Computed values

Formula  Symmetry  Functional  Result  experiment
NiMgO2  P4/nmm  Boltzmann equation in the hybrid HSE06  coherence (tunnelling) conductivity normalised to total κL at 300 K (HSE06 + BTE) 1.35 %; mean ratio of phonon linewidth to phonon frequency at 300 K from the Boltzmann equation with HSE06 force constants 1.16 %  -
IrSr3O6  P21/c  Boltzmann equation in the hybrid HSE06  coherence (tunnelling) conductivity normalised to total κL at 300 K (HSE06 + BTE) 19.15 %; mean ratio of phonon linewidth to phonon frequency at 300 K from the Boltzmann equation with HSE06 force constants 3.78 %  -
CaV4O10  Pmm2  Boltzmann equation in the hybrid HSE06  coherence (tunnelling) conductivity normalised to total κL at 300 K (HSE06 + BTE) 9.70 %; mean ratio of phonon linewidth to phonon frequency at 300 K from the Boltzmann equation with HSE06 force constants 2.50 %  -
Be2PN3  Pnma  Boltzmann equation in the hybrid HSE06  coherence (tunnelling) conductivity normalised to total κL at 300 K (HSE06 + BTE) 0.42 %; HSE06 Boltzmann-transport lattice thermal conductivity anisotropy (highest/lowest direction) at 300 K 1.35; lowest principal lattice thermal conductivity (LTC) at 300 K from an HSE06 phonon BTE calculation 81.39 W m⁻¹ K⁻¹; mean ratio of phonon linewidth to phonon frequency at 300 K from the Boltzmann equation with HSE06 force constants 0.26 %; HSE06-BTE ⟨κl⟩ at 300 K 99.22 W m⁻¹ K⁻¹; average lattice thermal conductivity at 300 K for a grain size of 20 nm (HSE06) 18.2 W m⁻¹ K⁻¹  -
WCaSr2O6  P21/c  Boltzmann equation in the hybrid HSE06  coherence (tunnelling) conductivity normalised to total κL at 300 K (HSE06 + BTE) 15.72 %; HSE06 Boltzmann-transport lattice thermal conductivity anisotropy (highest/lowest direction) at 300 K 1.17; lowest principal lattice thermal conductivity (LTC) at 300 K from an HSE06 phonon BTE calculation 2.41 W m⁻¹ K⁻¹; mean ratio of phonon linewidth to phonon frequency at 300 K from the Boltzmann equation with HSE06 force constants 3.40 %; average lattice thermal conductivity at 300 K (HSE06) 2.6 W m⁻¹ K⁻¹  -
Ti2CaO4  Cmcm  Boltzmann equation in the hybrid HSE06  coherence (tunnelling) conductivity normalised to total κL at 300 K (HSE06 + BTE) 3.95 %; mean ratio of phonon linewidth to phonon frequency at 300 K from the Boltzmann equation with HSE06 force constants 1.45 %  -
Pt2MgBaO6  C2221  Boltzmann equation in the hybrid HSE06  coherence (tunnelling) conductivity normalised to total κL at 300 K (HSE06 + BTE) 1.11 %; ratio of the largest to the smallest principal lattice thermal conductivity at 300 K calculated with the HSE06 hybrid functional 4.8; HSE06 lattice thermal conductivity along the least conductive direction at 300 K 3.87 W m⁻¹ K⁻¹; mean relative phonon linewidth at 300 K (HSE06) 0.9 %; HSE06-BTE ⟨κl⟩ at 300 K 13.01 W m⁻¹ K⁻¹  -
ZnCdSi2P4  I-4  Boltzmann equation in the hybrid HSE06  coherence (tunnelling) conductivity normalised to total κL at 300 K (HSE06 + BTE) 0.55 %; HSE06 Boltzmann-transport lattice thermal conductivity anisotropy (highest/lowest direction) at 300 K 1.05; lowest principal lattice thermal conductivity (LTC) at 300 K from an HSE06 phonon BTE calculation 15.57 W m⁻¹ K⁻¹; mean ratio of phonon linewidth to phonon frequency at 300 K from the Boltzmann equation with HSE06 force constants 0.70 %; HSE06-BTE ⟨κl⟩ at 300 K 16.12 W m⁻¹ K⁻¹; average lattice thermal conductivity at 300 K for a grain size of 20 nm (HSE06) 2.3 W m⁻¹ K⁻¹  -
dirhodium trioxide(II)  -  Boltzmann equation in the hybrid HSE06  coherence (tunnelling) conductivity normalised to total κL at 300 K (HSE06 + BTE) 0.51 %; HSE06 Boltzmann-transport lattice thermal conductivity anisotropy (highest/lowest direction) at 300 K 1.25; lowest principal lattice thermal conductivity (LTC) at 300 K from an HSE06 phonon BTE calculation 47.17 W m⁻¹ K⁻¹; mean ratio of phonon linewidth to phonon frequency at 300 K from the Boltzmann equation with HSE06 force constants 0.38 %; average lattice thermal conductivity at 300 K (HSE06) 54.7 W m⁻¹ K⁻¹  -
AlZn2O2N  Cmc21  Boltzmann equation in the hybrid HSE06  coherence (tunnelling) conductivity normalised to total κL at 300 K (HSE06 + BTE) 0.74 %; HSE06 Boltzmann-transport lattice thermal conductivity anisotropy (highest/lowest direction) at 300 K 1.11; lowest principal lattice thermal conductivity (LTC) at 300 K from an HSE06 phonon BTE calculation 24.18 W m⁻¹ K⁻¹; mean ratio of phonon linewidth to phonon frequency at 300 K from the Boltzmann equation with HSE06 force constants 1.03 %; HSE06-BTE ⟨κl⟩ at 300 K 25.88 W m⁻¹ K⁻¹; average lattice thermal conductivity at 300 K for a grain size of 20 nm (HSE06) 4.7 W m⁻¹ K⁻¹  -
CuPt-ordered AlGaAs2  -  Boltzmann equation in the hybrid HSE06  coherence (tunnelling) conductivity normalised to total κL at 300 K (HSE06 + BTE) 0.18 %; ratio of the largest to the smallest principal lattice thermal conductivity at 300 K calculated with the HSE06 hybrid functional 1.2; HSE06 lattice thermal conductivity along the least conductive direction at 300 K 39.24 W m⁻¹ K⁻¹; mean relative phonon linewidth at 300 K (HSE06) 0.3 %; HSE06-BTE ⟨κl⟩ at 300 K 44.04 W m⁻¹ K⁻¹  Al0.5Ga0.5As (alloy, F-43m): thermal conductivity = 11 W/(m K) (alloy)
Al3Ga3SrBa3O12Te  P1  Boltzmann equation in the hybrid HSE06  coherence (tunnelling) conductivity normalised to total κL at 300 K (HSE06 + BTE) 27.82 %; HSE06 Boltzmann-transport lattice thermal conductivity anisotropy (highest/lowest direction) at 300 K 1.17; lowest principal lattice thermal conductivity (LTC) at 300 K from an HSE06 phonon BTE calculation 1.17 W m⁻¹ K⁻¹; mean relative phonon linewidth at 300 K (HSE06) 3.8 %; HSE06-BTE ⟨κl⟩ at 300 K 1.26 W m⁻¹ K⁻¹  -